Computed values

Ga4Pt3NiSr2 (space group P-4m2, No. 115) | DFT-r2SCAN | incompressibility: 102 GPa
La6SbAs2S3 (space group C2/m, No. 12) | r2SCAN+rVV10 | incompressibility: 75 GPa
L12 Rh3Ta | DFT-r2SCAN | incompressibility: 287 GPa
Mg2C3 (space group C2/m, No. 12) | DFT-r2SCAN | incompressibility: 117 GPa; vs experimental value: bulk modulus = 103 GPa (β, monoclinic)
PtLa2O4 (space group I4/mmm, No. 139) | DFT-r2SCAN | incompressibility: 142 GPa
Ga2Zr (space group Imma, No. 74) | DFT-r2SCAN | incompressibility: 119 GPa
ZnCaSrN2 (space group I4mm, No. 107) | DFT-r2SCAN | incompressibility: 79 GPa
Ca3Zn2Ge2 (space group C2/m) | DFT-r2SCAN | incompressibility: 47 GPa
Ga2ZnCa5 (space group I4/mcm, No. 140) | DFT-r2SCAN | incompressibility: 30 GPa
In4YSrO8 (space group R3m, No. 160) | DFT-r2SCAN | incompressibility: 127 GPa
Ti2Cr2La2CaO12 (space group C2, No. 5) | r2SCAN+U | incompressibility: 190 GPa
SnMg2AgSe4 (space group I-42m, No. 121) | r2SCAN+rVV10 | incompressibility: 47 GPa